First-principles data

At the r2SCAN+rVV10 level, a Si dangling bond (backed by three Si, a model of the Pb1 centre) near the interface of SiO2 on Si(001) (model 3) (1.0 Å into the Si from interface 1, total charge 0, reaction: Si• + H2 → Si-H + H) (remark: one path at one site in one model; the same calculation in HSE06 missed its lab check) shows an energy of the initial state with respect to the neutral dangling bond plus free H$_2$ of 0.02 eV, a transition-state energy, E$_{TS}$, with the bare neutral dangling bond and H$_2$ in the gas phase as the energy zero of 1.24 eV, an E$_{FS}$ relative to neutral DB + H$_2$(g) of 1.17 eV and an asymptotic reaction energy (separated reactants to separated products) of 1.32 eV.
According to LC-ωPBE, silicon dangling bond with two Si neighbors and one O neighbor, near the interface between Si(001) and HfO$_2$ (0.6 Å into the Si from interface 2, the lower (001) face of Si against HfO2, total charge 0, reaction: Si• + H2 → Si-H + H) (remark: one path at one site in one model; the released atom ends up bonded, not free; the same calculation in HSE06 missed its lab check) has an energy of the initial state with respect to the neutral dangling bond plus free H$_2$ of 0.23 eV, a transition-state energy, E$_{TS}$, with the bare neutral dangling bond and H$_2$ in the gas phase as the energy zero of 0.95 eV, an E$_{FS}$ relative to neutral DB + H$_2$(g) of 0.32 eV and an asymptotic reaction energy (separated reactants to separated products) of 0.83 eV.
At the DFT (r2SCAN) level, a threefold-coordinated Ga atom with one dangling bond and three N neighbours, near the interface between SiO$_2$ and the polar faces of GaN (0.7 Å into the GaN from interface 1, the Ga face, (0001), of GaN against SiO2, total charge 0, reaction: Ga• + H2 → Ga-H + H) (remark: one path at one site in one model; the released atom ends up bonded, not free; the reactants have a lower arrangement; not checked against measurements) shows an energy of the initial state with respect to the neutral dangling bond plus free H$_2$ of 0.49 eV.
At the hybrid DFT (HSE06) level, a C DB backed by three Si atoms near the 4H-SiC(11$\bar{2}$0)/SiO$_2$ interface (0.8 Å into the 4H-SiC from interface 1, total charge 0, reaction: C• + H2 → C-H + H) (remark: one path at one site in one model; this method missed its lab check) shows an energy of the initial state with respect to the neutral dangling bond plus free H$_2$ of 0.27 eV, a transition-state energy, E$_{TS}$, with the bare neutral dangling bond and H$_2$ in the gas phase as the energy zero of 0.60 eV, an E$_{FS}$ relative to neutral DB + H$_2$(g) of 0.13 eV and an asymptotic reaction energy (separated reactants to separated products) of 0.06 eV.
According to RPBE, a twofold-coordinated N with a dangling bond (bonded to two Si) near Si$_3$N$_4$/Al$_{0.25}$Ga$_{0.75}$N interfaces on polar Al$_{0.25}$Ga$_{0.75}$N faces (1.8 Å into the amorphous Si3N4 from interface 2, the N face, (000-1), of Al0.25Ga0.75N against Si3N4, total charge 0, reaction: among the atoms of N• + H2, a step that breaks N-H and N-H and forms N-Si, N-H and Si-H) (remark: one path at one site in one model; not checked against measurements) has an energy of the initial state with respect to the neutral dangling bond plus free H$_2$ of -1.46 eV and an asymptotic reaction energy (separated reactants to separated products) of 0.16 eV.
At the LC-ωPBE level, a threefold-coordinated Ga atom with one dangling bond and three N neighbours, near the interface between SiO$_2$ and the polar faces of Al$_{0.25}$Ga$_{0.75}$N (0.6 Å into the Al0.25Ga0.75N from interface 1, the metal face, (0001), of Al0.25Ga0.75N against SiO2, total charge 0, reaction: Ga• + H2 → Ga-H + H) (remark: one path at one site in one model; the H2 is bound to the site; the released atom ends up bonded, not free; not checked against measurements) shows an energy of the initial state with respect to the neutral dangling bond plus free H$_2$ of -0.26 eV, a transition-state energy, E$_{TS}$, with the bare neutral dangling bond and H$_2$ in the gas phase as the energy zero of 0.76 eV, an E$_{FS}$ relative to neutral DB + H$_2$(g) of -0.25 eV and an asymptotic reaction energy (separated reactants to separated products) of 1.01 eV.
According to r2SCAN+rVV10, an N dangling bond (backed by three Ga) near the interface of Al$_2$SiO$_5$ on GaN(0001) (1.0 Å into the GaN from interface 2, the N face, (000-1), of GaN against Al2SiO5, total charge 0, reaction: N• + H2 → N-H + H) (remark: one path at one site in one model; not checked against measurements) has an energy of the initial state with respect to the neutral dangling bond plus free H$_2$ of 0.02 eV, a transition-state energy, E$_{TS}$, with the bare neutral dangling bond and H$_2$ in the gas phase as the energy zero of 0.23 eV, an E$_{FS}$ relative to neutral DB + H$_2$(g) of -0.35 eV and an asymptotic reaction energy (separated reactants to separated products) of -0.18 eV.
According to r2SCAN+rVV10, a Ge dangling bond (backed by two Si and one Ge) near the interface of SiO2 on relaxed Si0.5Ge0.5(001) (0.5 Å into the Si0.5Ge0.5 from interface 2, total charge 0, reaction: Ge• + H2 → Ge-H + H) (remark: one path at one site in one model; the released atom ends up bonded, not free; the same calculation in HSE06 missed its lab check) has an energy of the initial state with respect to the neutral dangling bond plus free H$_2$ of -0.11 eV and an asymptotic reaction energy (separated reactants to separated products) of 1.45 eV.
According to LC-ωPBE, silicon dangling bond with two Si neighbors and one O neighbor, near the interface between Si(001) and Al$_2$O$_3$ (0.6 Å into the Si from interface 1, the upper (001) face of Si against Al2O3, total charge 0, reaction: Si• + H2 → Si-H + H) (remark: one path at one site in one model; the released atom ends up bonded, not free; may include a change elsewhere in the stack; the same calculation in HSE06 missed its lab check) has an energy of the initial state with respect to the neutral dangling bond plus free H$_2$ of 0.16 eV, a transition-state energy, E$_{TS}$, with the bare neutral dangling bond and H$_2$ in the gas phase as the energy zero of 1.02 eV and an asymptotic reaction energy (separated reactants to separated products) of 0.96 eV.
According to LC-ωPBE, a Ge•(Si₂Ge) dangling bond near the relaxed Si$_{0.75}$Ge$_{0.25}$(001)/SiO$_2$ boundary (1.4 Å into the Si0.75Ge0.25 from interface 1, total charge 0, reaction: Ge• + H2 → Ge-H + H) (remark: one path at one site in one model; the released atom ends up bonded, not free; an end point may not be fully relaxed; the reactants have a lower arrangement; the same calculation in HSE06 missed its lab check) has an energy of the initial state with respect to the neutral dangling bond plus free H$_2$ of 0.31 eV.
According to LC-ωPBE, a near-interface Si dangling bond with three Si neighbours in HfO$_2$/SiO$_2$/Si(001) (0.6 Å into the Si from interface 4, the lower (001) face of Si against SiO2, total charge 0, reaction: Si• + H2 → Si-H + H) (remark: one path at one site in one model; the released atom ends up bonded, not free; an end point may not be fully relaxed; the same calculation in HSE06 missed its lab check) has an energy of the initial state with respect to the neutral dangling bond plus free H$_2$ of 0.30 eV and an asymptotic reaction energy (separated reactants to separated products) of 1.09 eV.
At the HISS level, an As dangling bond (backed by two Ga) near the interface of Al2O3 on As-terminated GaAs(001) (0.7 Å into the GaAs from interface 1, the upper As-terminated (001) face of GaAs against Al2O3, total charge 0, reaction: As• + H2 → As-H + H) (remark: one path at one site in one model; the released atom ends up bonded, not free; not checked against measurements) shows an energy of the initial state with respect to the neutral dangling bond plus free H$_2$ of 0.17 eV and an asymptotic reaction energy (separated reactants to separated products) of 1.61 eV.
According to DFT (r2SCAN), a dangling bond on a Ge atom back-bonded to two Ge and one Si, near the interface between SiO$_2$ and unstrained Si$_{0.25}$Ge$_{0.75}$(001) (0.5 Å into the Si0.25Ge0.75 from interface 2, total charge 0, reaction: Ge• + H2 → Ge-H + H) (remark: one path at one site in one model; the released atom ends up bonded, not free; the reactants have a lower arrangement; the same calculation in HSE06 missed its lab check) has an energy of the initial state with respect to the neutral dangling bond plus free H$_2$ of 0.67 eV.
According to r2SCAN+rVV10, a near-interface Ge dangling bond with three O back-bonds at GeO$_2$/Ge(001) (3.7 Å into the amorphous GeO2 from interface 2, total charge 0, reaction: Ge• + H2 → Ge-H + H) (remark: one path at one site in one model; not checked against measurements) has an energy of the initial state with respect to the neutral dangling bond plus free H$_2$ of -0.14 eV, a transition-state energy, E$_{TS}$, with the bare neutral dangling bond and H$_2$ in the gas phase as the energy zero of 1.06 eV, an E$_{FS}$ relative to neutral DB + H$_2$(g) of 0.94 eV and an asymptotic reaction energy (separated reactants to separated products) of 1.11 eV.
According to LC-ωPBE, an N dangling bond (backed by three Ga) near the interface of Si3N4 on the polar faces of GaN (0.8 Å into the GaN from interface 2, the N face, (000-1), of GaN against Si3N4, total charge 0, reaction: N• + H2 → N-H + H) (remark: one path at one site in one model; the released atom ends up bonded, not free; the reactants have a lower arrangement; not checked against measurements) has an energy of the initial state with respect to the neutral dangling bond plus free H$_2$ of 0.35 eV.